Relaxed structures from a DFT study of H at the Σ27 (115)[1-10] symmetric tilt grain boundary in fcc Cu

They can include metastable forms and reference structures, such as a clean host or a free molecule. Learned potentials proposed many of the starting structures, and made any amorphous part.

A slab (Cu216H), relaxed in r2SCAN with the first 30 atoms held:
217
Lattice="7.5851 0 0 0 13.1378 0 0 0 37.52" pbc="T T F"
Cu 1.266 6.223 17.369
Cu 3.794 6.223 17.369
Cu 6.323 6.223 17.369
Cu 1.266 12.188 17.697
Cu 3.794 12.188 17.697
Cu 6.323 12.188 17.697
Cu 0.002 4.132 17.846
Cu 2.53 4.132 17.846
Cu 5.058 4.132 17.846
Cu 1.266 9.626 17.923
Cu 3.794 9.626 17.923
Cu 6.323 9.626 17.923
Cu 0.002 1.092 18.563
Cu 2.53 1.092 18.563
Cu 5.058 1.092 18.563
Cu 0.002 7.661 18.952
Cu 2.53 7.661 18.952
Cu 5.058 7.661 18.952
Cu 1.266 3.057 19.593
Cu 3.794 3.057 19.593
Cu 6.323 3.057 19.593
Cu 0.002 10.701 19.669
Cu 2.53 10.701 19.669
Cu 5.058 10.701 19.669
Cu 1.266 5.619 19.819
Cu 3.794 5.619 19.819
Cu 6.323 5.619 19.819
Cu 1.266 12.792 20.146
Cu 3.794 12.792 20.146
Cu 6.323 12.792 20.146
Cu 2.506 5.346 6.498
Cu 5.034 5.342 6.494
Cu 7.562 5.343 6.494
H 2.507 10.738 6.52
Cu 1.241 9.741 7.035
Cu 3.776 9.741 7.034
Cu 6.301 9.733 7.059
Cu 2.509 2.829 7.162
Cu 5.039 2.828 7.164
Cu 7.563 2.829 7.163
Cu 1.238 0.602 7.46
Cu 3.787 0.602 7.461
Cu 6.305 0.577 7.469
Cu 6.3 7.225 7.541
Cu 1.241 7.216 7.551
Cu 3.775 7.216 7.55
Cu 2.508 11.595 8.102
Cu 5.052 11.563 8.209
Cu 7.548 11.562 8.21
Cu 1.242 4.656 8.425
Cu 3.772 4.655 8.424
Cu 6.3 4.662 8.424
Cu 5.029 8.926 8.934
Cu 7.578 8.927 8.935
Cu 2.51 8.889 8.961
Cu 1.244 2.276 9.221
Cu 3.77 2.276 9.222
Cu 6.3 2.277 9.218
Cu 2.51 6.468 9.64
Cu 5.042 6.481 9.638
Cu 7.563 6.481 9.637
Cu 1.256 13.013 9.797
Cu 3.763 13.012 9.797
Cu 6.302 13.028 9.82
Cu 1.259 10.638 10.305
Cu 3.772 10.637 10.305
Cu 6.308 10.64 10.334
Cu 2.51 4.006 10.499
Cu 5.04 4.009 10.497
Cu 7.566 4.009 10.497
Cu 1.247 8.228 10.987
Cu 3.782 8.228 10.987
Cu 6.307 8.233 10.972
Cu 7.574 1.518 11.25
Cu 2.512 1.52 11.256
Cu 5.036 1.518 11.25
Cu 1.251 5.78 11.689
Cu 3.783 5.779 11.69
Cu 6.31 5.779 11.692
Cu 2.518 12.278 11.884
Cu 5.042 12.278 11.88
Cu 7.578 12.278 11.88
Cu 2.522 9.921 12.436
Cu 5.046 9.921 12.434
Cu 7.584 9.921 12.434
Cu 1.254 3.223 12.527
Cu 3.784 3.224 12.526
Cu 6.311 3.219 12.524
Cu 2.523 7.501 13.002
Cu 5.054 7.5 13.001
Cu 7.578 7.5 13.002
Cu 1.252 0.79 13.367
Cu 3.782 0.79 13.367
Cu 6.31 0.789 13.365
Cu 2.524 4.987 13.672
Cu 5.053 4.985 13.677
Cu 7.581 4.984 13.676
Cu 1.259 11.585 14.01
Cu 3.789 11.585 14.01
Cu 6.317 11.585 14.008
Cu 1.266 9.152 14.481
Cu 3.792 9.152 14.481
Cu 6.321 9.153 14.472
Cu 2.523 2.526 14.6
Cu 5.052 2.525 14.601
Cu 7.58 2.524 14.601
Cu 1.264 6.679 14.955
Cu 3.795 6.679 14.954
Cu 6.322 6.678 14.957
Cu 2.522 0.13 15.625
Cu 5.05 0.129 15.626
Cu 7.579 0.129 15.627
Cu 1.264 4.363 15.725
Cu 3.79 4.363 15.724
Cu 6.319 4.362 15.725
Cu 2.528 10.747 16.029
Cu 5.057 10.746 16.029
Cu 7.584 10.746 16.03
Cu 0.004 8.191 16.422
Cu 2.533 8.187 16.425
Cu 5.062 8.19 16.422
Cu 1.262 2.1 16.737
Cu 3.79 2.1 16.737
Cu 6.319 2.099 16.738
Cu 1.265 8.666 20.78
Cu 3.793 8.667 20.78
Cu 6.322 8.667 20.781
Cu 0.01 1.617 21.091
Cu 2.538 1.617 21.091
Cu 5.067 1.617 21.091
Cu 0.004 4.174 21.486
Cu 2.532 4.175 21.488
Cu 5.06 4.174 21.486
Cu 1.27 10.93 21.791
Cu 3.799 10.93 21.791
Cu 6.327 10.93 21.791
Cu 2.527 6.695 21.893
Cu 5.055 6.696 21.89
Cu 7.584 6.696 21.89
Cu 1.278 0.105 22.562
Cu 3.806 0.106 22.562
Cu 6.334 0.105 22.562
Cu 0.004 9.093 22.918
Cu 2.532 9.092 22.917
Cu 5.061 9.093 22.918
Cu 1.272 2.575 23.036
Cu 3.801 2.575 23.036
Cu 6.329 2.575 23.035
Cu 1.267 5.009 23.506
Cu 3.796 5.009 23.506
Cu 6.324 5.01 23.505
Cu 0.009 11.549 23.846
Cu 2.537 11.549 23.845
Cu 5.066 11.55 23.846
Cu 1.264 7.353 24.149
Cu 3.793 7.353 24.149
Cu 6.321 7.354 24.148
Cu 0.008 0.921 24.52
Cu 2.536 0.921 24.52
Cu 5.065 0.92 24.52
Cu 1.269 9.786 24.996
Cu 3.798 9.786 24.996
Cu 6.325 9.787 24.996
Cu 0.004 3.339 25.075
Cu 2.533 3.339 25.075
Cu 5.062 3.339 25.075
Cu 0 5.7 25.63
Cu 2.528 5.7 25.63
Cu 5.057 5.7 25.63
Cu 1.268 12.337 25.837
Cu 3.797 12.337 25.836
Cu 6.325 12.337 25.837
Cu -0.001 8.08 26.264
Cu 2.528 8.08 26.264
Cu 5.057 8.08 26.264
Cu 1.265 1.648 26.543
Cu 3.794 1.648 26.543
Cu 6.322 1.648 26.544
Cu 0 10.562 27.028
Cu 2.528 10.562 27.028
Cu 5.056 10.562 27.028
Cu 1.265 4.057 27.184
Cu 3.793 4.057 27.184
Cu 6.322 4.057 27.185
Cu 1.259 6.437 27.7
Cu 3.788 6.437 27.7
Cu 6.316 6.437 27.701
Cu 2.527 13.036 27.893
Cu 5.055 13.035 27.893
Cu 7.584 13.035 27.893
Cu 1.263 8.822 28.303
Cu 3.791 8.822 28.304
Cu 6.32 8.823 28.305
Cu 2.527 2.345 28.583
Cu 5.056 2.345 28.584
Cu 7.584 2.345 28.584
Cu 1.262 11.205 29.1
Cu 3.79 11.205 29.1
Cu 6.319 11.205 29.1
Cu 2.526 4.974 29.317
Cu 5.054 4.974 29.317
Cu 7.583 4.974 29.316
Cu 1.262 0.641 29.981
Cu 3.79 0.641 29.981
Cu 6.319 0.641 29.981
Cu 1.271 7.119 30.052
Cu 3.799 7.119 30.052
Cu 6.327 7.119 30.053
Cu 0.001 9.367 30.358
Cu 2.529 9.367 30.358
Cu 5.057 9.367 30.358
Cu 1.262 3.166 30.472
Cu 3.791 3.166 30.471
Cu 6.319 3.166 30.472
Cu 2.525 11.895 31.025
Cu 5.053 11.896 31.024
Cu 7.582 11.896 31.025

A slab (Cu216H), relaxed in r2SCAN with the first 30 atoms held:
217
Lattice="7.5851 0 0 0 13.1378 0 0 0 37.52" pbc="T T F"
Cu 1.266 6.223 17.369
Cu 3.794 6.223 17.369
Cu 6.323 6.223 17.369
Cu 1.266 12.188 17.697
Cu 3.794 12.188 17.697
Cu 6.323 12.188 17.697
Cu 0.002 4.132 17.846
Cu 2.53 4.132 17.846
Cu 5.058 4.132 17.846
Cu 1.266 9.626 17.923
Cu 3.794 9.626 17.923
Cu 6.323 9.626 17.923
Cu 0.002 1.092 18.563
Cu 2.53 1.092 18.563
Cu 5.058 1.092 18.563
Cu 0.002 7.661 18.952
Cu 2.53 7.661 18.952
Cu 5.058 7.661 18.952
Cu 1.266 3.057 19.593
Cu 3.794 3.057 19.593
Cu 6.323 3.057 19.593
Cu 0.002 10.701 19.669
Cu 2.53 10.701 19.669
Cu 5.058 10.701 19.669
Cu 1.266 5.619 19.819
Cu 3.794 5.619 19.819
Cu 6.323 5.619 19.819
Cu 1.266 12.792 20.146
Cu 3.794 12.792 20.146
Cu 6.323 12.792 20.146
Cu 2.516 5.317 6.491
Cu 5.041 5.317 6.491
Cu 7.571 5.332 6.489
H 7.579 12.691 6.853
Cu 1.265 9.695 7.033
Cu 3.782 9.718 7.038
Cu 6.3 9.696 7.033
Cu 2.517 2.799 7.165
Cu 5.046 2.798 7.165
Cu 7.574 2.839 7.16
Cu 1.263 0.559 7.419
Cu 6.313 0.56 7.418
Cu 3.787 0.553 7.486
Cu 1.254 7.198 7.544
Cu 3.781 7.204 7.537
Cu 6.307 7.199 7.542
Cu 7.574 11.539 8.144
Cu 2.531 11.518 8.218
Cu 5.032 11.519 8.216
Cu 1.253 4.646 8.421
Cu 3.779 4.642 8.422
Cu 6.307 4.647 8.422
Cu 2.52 8.914 8.936
Cu 5.046 8.915 8.936
Cu 7.576 8.925 8.928
Cu 1.252 2.252 9.206
Cu 3.779 2.256 9.219
Cu 6.306 2.252 9.205
Cu 2.518 6.473 9.63
Cu 5.046 6.472 9.631
Cu 7.575 6.477 9.63
Cu 1.261 13.013 9.822
Cu 3.78 13.003 9.822
Cu 6.3 13.013 9.822
Cu 1.25 10.639 10.312
Cu 3.786 10.623 10.349
Cu 6.322 10.639 10.313
Cu 2.518 3.998 10.492
Cu 5.047 3.998 10.492
Cu 7.575 3.997 10.489
Cu 1.257 8.225 10.975
Cu 3.787 8.22 10.976
Cu 6.316 8.225 10.975
Cu 7.576 1.517 11.242
Cu 2.521 1.517 11.257
Cu 5.045 1.518 11.256
Cu 1.259 5.771 11.683
Cu 3.788 5.772 11.684
Cu 6.318 5.771 11.682
Cu 2.525 12.271 11.895
Cu 5.048 12.272 11.893
Cu 7.579 12.275 11.884
Cu 0 9.916 12.437
Cu 2.522 9.913 12.44
Cu 5.063 9.914 12.439
Cu 1.259 3.219 12.52
Cu 3.789 3.223 12.527
Cu 6.318 3.219 12.52
Cu 0 7.495 12.996
Cu 2.528 7.495 12.997
Cu 5.058 7.493 12.996
Cu 1.257 0.788 13.365
Cu 3.787 0.787 13.371
Cu 6.316 0.788 13.364
Cu 0.001 4.983 13.672
Cu 2.528 4.983 13.671
Cu 5.06 4.983 13.671
Cu 1.264 11.582 14.011
Cu 3.793 11.581 14.02
Cu 6.32 11.582 14.011
Cu 1.267 9.147 14.481
Cu 3.797 9.149 14.476
Cu 6.326 9.148 14.482
Cu 2.526 2.525 14.599
Cu 5.057 2.525 14.599
Cu 7.584 2.525 14.6
Cu 1.27 6.677 14.953
Cu 3.798 6.676 14.952
Cu 6.327 6.678 14.954
Cu 2.522 0.129 15.626
Cu 5.054 0.129 15.626
Cu 7.581 0.129 15.625
Cu 1.266 4.363 15.725
Cu 3.795 4.362 15.724
Cu 6.322 4.363 15.725
Cu 0.002 10.745 16.029
Cu 2.529 10.744 16.032
Cu 5.059 10.744 16.032
Cu 0.007 8.187 16.426
Cu 2.537 8.187 16.423
Cu 5.062 8.187 16.422
Cu 1.263 2.1 16.737
Cu 3.792 2.098 16.735
Cu 6.32 2.1 16.737
Cu 1.262 8.669 20.779
Cu 3.79 8.669 20.78
Cu 6.319 8.669 20.778
Cu 0.005 1.618 21.09
Cu 2.533 1.618 21.091
Cu 5.062 1.618 21.091
Cu 0 4.177 21.486
Cu 2.529 4.176 21.486
Cu 5.057 4.176 21.486
Cu 1.264 10.933 21.792
Cu 3.792 10.933 21.792
Cu 6.32 10.933 21.791
Cu 2.523 6.699 21.889
Cu 5.051 6.699 21.889
Cu 7.58 6.699 21.89
Cu 1.266 0.109 22.562
Cu 3.795 0.109 22.561
Cu 6.323 0.109 22.562
Cu 2.524 9.096 22.916
Cu 5.053 9.096 22.916
Cu 7.581 9.096 22.916
Cu 1.265 2.579 23.034
Cu 3.794 2.579 23.034
Cu 6.322 2.579 23.034
Cu 1.262 5.014 23.504
Cu 3.79 5.014 23.503
Cu 6.318 5.014 23.504
Cu 2.526 11.554 23.845
Cu 5.055 11.554 23.845
Cu 7.583 11.554 23.845
Cu 1.255 7.358 24.147
Cu 3.783 7.358 24.146
Cu 6.311 7.358 24.147
Cu 2.525 0.927 24.519
Cu 5.053 0.927 24.519
Cu 7.581 0.927 24.519
Cu 1.256 9.791 24.993
Cu 3.784 9.791 24.993
Cu 6.313 9.791 24.994
Cu 2.524 3.346 25.073
Cu 5.052 3.346 25.073
Cu 7.58 3.346 25.073
Cu 2.519 5.706 25.628
Cu 5.047 5.706 25.628
Cu 7.576 5.706 25.628
Cu 1.255 12.345 25.835
Cu 3.783 12.344 25.835
Cu 6.312 12.344 25.835
Cu 2.514 8.087 26.261
Cu 5.043 8.087 26.261
Cu 7.571 8.087 26.261
Cu 1.253 1.656 26.541
Cu 3.781 1.656 26.541
Cu 6.309 1.656 26.541
Cu 2.512 10.57 27.024
Cu 5.04 10.57 27.024
Cu 7.569 10.57 27.024
Cu 1.253 4.065 27.182
Cu 3.781 4.065 27.182
Cu 6.31 4.065 27.182
Cu 1.247 6.445 27.697
Cu 3.776 6.445 27.698
Cu 6.304 6.445 27.697
Cu 2.512 13.044 27.89
Cu 5.04 13.044 27.891
Cu 7.569 13.044 27.891
Cu 1.245 8.831 28.3
Cu 3.773 8.831 28.3
Cu 6.302 8.831 28.3
Cu 2.513 2.354 28.581
Cu 5.041 2.354 28.581
Cu 7.57 2.354 28.581
Cu 1.245 11.213 29.096
Cu 3.773 11.213 29.096
Cu 6.302 11.213 29.096
Cu 2.511 4.983 29.314
Cu 5.04 4.983 29.314
Cu 7.568 4.984 29.314
Cu 1.246 0.651 29.978
Cu 3.774 0.651 29.978
Cu 6.303 0.651 29.978
Cu 1.251 7.129 30.049
Cu 3.779 7.129 30.049
Cu 6.308 7.129 30.049
Cu 2.511 9.377 30.354
Cu 5.039 9.377 30.354
Cu 7.568 9.377 30.354
Cu 1.248 3.176 30.468
Cu 3.776 3.176 30.468
Cu 6.304 3.177 30.468
Cu 2.508 11.906 31.02
Cu 5.037 11.906 31.02
Cu 7.565 11.905 31.02
